DFT results

Within SevenNet-l3i5 (machine-learned potential), B4 Mg1 Mn2 Mo1 in Pmmm is found to have a bulk modulus of 184 GPa.